DFT results

formula & functional & remark & result \\
\hline
amorphous Si59Li30B11 oxide & r2SCAN with HSE06's shift & a learned potential made the glass & computed E$_g$ (Tauc) 7.16 eV; real part of the refractive index at 633 nm 1.525 \\
amorphous As18Si11Te45.4Se25.6 & r2SCAN+D3 & a learned potential made the glass & ΔE$_{form}$ -0.0320 eV/atom \\
a-GeAsSbTeSe (atomic ratio Ge:As:Sb:Te:Se = 11.5:24:15:37.1:12.4) & hybrid DFT (HSE06) & a learned potential made the glass & computed E$_g$ excluding tail states 1.43 eV \\
amorphous Si66Zr22Ba12 oxynitride with 66% N & r2SCAN+rVV10 & a learned potential made the glass & mass density 3.940 g/cc; modulus of elasticity in tension 135 GPa; ⟨CN_cation⟩ 4.82; bond length averaged over all bonds 2.073 Å; per-atom formation energy -1.88 eV/atom \\